First-principles data

Q: What does LDA give for a 2D form of VHfS2Se2?
A: The total magnetic moment per atom is 0.2 μB/atom.

Q: What does RPBE give for CoNiIn2 (P4/mmm) (-2.4% biaxial strain in the (001) plane)?
A: The total magnetic moment per atom is 0.2 μB/atom.

Q: What does rev-vdW-DF2 give for manganese disulfide (MnS2) (R-3m, no. 166) (on the lattice of TaS2)?
A: The total magnetic moment per atom is 1.0 μB/atom.

Q: What does PBE+U give for Ba3Cr2O5F2 (I4/mmm, no. 139)?
A: The total magnetic moment per atom is 0.0 μB/atom.

Task: estimate the LDA result for GdAg3Si2 (P6/mmm, no. 191).
Answer: total magnetic moment per atom 1.2 μB/atom

Task: estimate the PBEsol result for MnFe2Ni5 (C222, no. 21) (+3% biaxial strain in the (001) plane).
Answer: total magnetic moment per atom 1.5 μB/atom

Q: What does PBE give for CrPb (P63/mmc, no. 194) (on the lattice of CrSb) (remark: doubtful)?
A: The total magnetic moment per atom is 1.4 μB/atom.

Task: estimate the PBE result for MoCoB (Pnma, no. 62).
Answer: total magnetic moment per atom 0.0 μB/atom

Task: estimate the PBE result for CoCu (R-3m, no. 166).
Answer: total magnetic moment per atom 0.8 μB/atom

Q: What does r²SCAN give for manganese metavanadate (MnV2O6) (C2/m, no. 12) (at 16 GPa)?
A: The total magnetic moment per atom is 0.6 μB/atom.

Task: estimate the LDA+U result for LaCoO2Te (Pmm2, no. 25).
Answer: total magnetic moment per atom 0.6 μB/atom

Q: What does RPBE give for NiAu (R-3m, no. 166)?
A: The total magnetic moment per atom is 0.2 μB/atom.

Q: What does PBEsol give for Ca2RuTaO6 (P4/mmm, no. 123) (on the lattice of Sr2RuTaO6)?
A: The total magnetic moment per atom is 0.1 μB/atom.

Task: estimate the PBE result for a 2D form of HfVS4 (+1.6% uniaxial strain in its plane, at right angles to a shortest lattice vector).
Answer: total magnetic moment per atom 0.2 μB/atom

Q: What does HSE06 give for pyrolusite (manganese dioxide) (-2.4% biaxial strain in the (001) plane)?
A: The total magnetic moment per atom is 0.0 μB/atom.

Task: estimate the PBE+U result for Ba5MoMn4O15 (Cmmm, no. 65).
Answer: total magnetic moment per atom 0.6 μB/atom

Q: What does PBEsol give for TaMn6Al3As3 (P-6m2, no. 187) (-1.2% biaxial strain in the (0001) plane)?
A: The total magnetic moment per atom is 0.9 μB/atom.

Q: What does r²SCAN give for IrCo2NiAl4 (Pmmm, no. 47) (-1.5% biaxial strain in the (001) plane)?
A: The total magnetic moment per atom is 0.2 μB/atom.

Task: estimate the PBE+U result for NaFeV2O7 (P2/c).
Answer: total magnetic moment per atom 0.0 μB/atom

Task: estimate the PBEsol result for rhombohedral lanthanum ferrite (at 4 GPa).
Answer: total magnetic moment per atom 0.0 μB/atom
As measured, LaFeO3 (orthorhombic perovskite, Pnma) at ambient pressure has a saturation moment per atom of 0.0088 μB (single crystal, in a saturating field, weak ferromagnetic moment of canted antiferromagnet, bulk).

Task: estimate the revPBE result for Ba2LaIrO6 (R-3) (-1.2% biaxial strain in the (0001) plane).
Answer: total magnetic moment per atom 0.2 μB/atom

Q: What does PBE give for MgFe3C2 (P6/mmm, no. 191)?
A: The total magnetic moment per atom is 0.0 μB/atom.

Task: estimate the revPBE result for face-centered cubic cobalt.
Answer: total magnetic moment per atom 1.7 μB/atom
Experiment gives it a saturation moment per atom of 1.75 μB (fcc).

Task: estimate the PBEsol result for CrSnS4 (Cmmm, no. 65).
Answer: total magnetic moment per atom 0.4 μB/atom